CoAl (Pm-3m), Ar trapped at a vacancy of Co, argon with 8 Al and 6 Co in its coordination shell by r2SCAN (remark: run without spin, though r2SCAN would give the crystal moments) -> Ar LVM energy (lowest of 3 modes, fixed host) 26 meV, Ar LVM energy (middle of 3 modes, fixed host) 26 meV, highest of the three localised-mode energies of argon (frozen host) 26 meV
a-Ga-Zn-O (cation ratio Ga:Zn = 1:1), O atom (bonded to 2 Ga and 1 Zn at 1.83 to 1.95 Å) (the higher in coupling of 2 such), melt-quench model no. 3, without defects by LAK on r2SCAN geometries (remark: such values missed their lab check; a learned potential made the glass) -> ¹⁷O quadrupole coupling constant (C_Q) 4.69 MHz
N dangling-bond site backed by two Si with H added, close to the Si3N4/polar-GaN interfaces, amorphous Si3N4 on GaN(000-1) (N face), interface no. 2, 1.8 Å from the interface into the Si3N4 by HSE06 (remark: one site in one model; shallow levels aren't counted; a lower structure may be missing; a form with H as a separate proton is probably lower) -> lowest-energy charge state over the entire GaN bandgap 0.00 e
reaction of Ta(CH3)3Cl2 with CH3SH to form Ta(CH3S)(CH3)3Cl and HCl in the gas phase by PBE0-D3(BJ)//ωB97X-D3(BJ) (remark: the same calculation in ωB97M-V missed its lab check on transition metals' reaction enthalpies) -> molar reaction enthalpy Δ_rH at T = 298 K 59.8 kJ mol⁻¹
C2H4/NiAl(100) (Al-terminated) by detailed balance with unit sticking on rev-vdW-DF2 (remark: this method missed its lab check on binding energies) -> desorption rate constant at 200 °C, log10(k/s⁻¹) -2.3, desorption rate constant at 300 °C, log10(k/s⁻¹) 0.9, desorption rate constant at 400 °C, log10(k/s⁻¹) 3.2
ZnInGaO4 (R3m), Al on Zn's site, ordered model, charge +1, no free-carrier scattering, 1e20 defects/cm³, averaged over directions by r2SCAN + T-matrix and Boltzmann transport (remark: this method missed its lab check on dopants that give free carriers; the defect's scattering is probably a little low; the real, disordered material conducts heat much less well; probably a little high, from the phonon mesh) -> 1/κ_defective − 1/κ_pristine at 300 K 4.4 m K/kW
SiC (F-43m), pure shear stress on the (110) plane in the [1-10] direction by RPBE (remark: not checked against measurements; another distortion may set in much earlier) -> engineering shear strain at peak shear stress 49 %
h-BN (P6_3/mmc), B_N defect, at the measured lattice, charge +1, spin 1/2, about C1 symmetry, nucleus: B with 3 B at 1.69 to 1.83 Å and 1 N at 1.77 Å, part of the defect and with the most spin by DD-PBE0 on HSE06 geometries (remark: the state is in doubt) -> ¹¹B Fermi contact term A_iso 12.8 MHz, ¹¹B anisotropic hyperfine constant b (A∥ = a + 2b) 33.5 MHz, nuclear quadrupole coupling constant of ¹¹B -3.51 MHz, net unpaired spin inside the atomic Voronoi polyhedron 0.385 electrons
hydroxylated wurtzite ZnO(0001), with 5.6 bridging OH per nm², surface Zn atom (bonded to 3 O, and to C and Zn of the adsorbate; 1.2 Å below the adsorbate-free surface's top heavy atom) beside intact adsorbed ZnEt2, coverage 0.92 per nm² by PBEsol ΔSCF on r2SCAN+rVV10 geometries (remark: its lab check passed, but had no case like this; the slab has an unscreened polarization field; the slab's own field lowers the top's lines by roughly 0.2 eV against the substrate's; its calibration, in a metal, may not carry over; at best metastable, as a reacted form is lower; a bond of the surface opens) -> binding energy E_b of the zinc 2p3/2 level with respect to the vacuum level of the surface without adsorbates (calibrated to one measured line) 1024.69 eV
TiN(111), with a full layer of NH in the places of the next N, O atom (bonded to C, and to Ti of the surface; accepting an H bond from O) of intact adsorbed hexafluoroacetylacetone (enol), coverage 1.08 per nm² by RPBE ΔSCF on r2SCAN+rVV10 geometries (remark: its lab check passed, but had no case like this; an idealized termination; a bond of the surface opens) -> binding energy of the O 1s photoemission line (zero at the Fermi level, calibrated using one measured line) 531.51 eV
gaseous InH2(NHMe), name: dihydrido(methylamido)indium by G0W0@ωB97X-D3(BJ)//ωB97X-D3(BJ) -> ionisation energy of occupied level 1, counted from the highest, degenerate levels grouped 8.6 eV
single sulfur adatom on a bare TiC(100) surface by rev-vdW-DF2 (remark: the same calculation in r2SCAN+rVV10 missed its lab check on barriers) -> activation energy for adatom hopping along the easiest direction 0.701 eV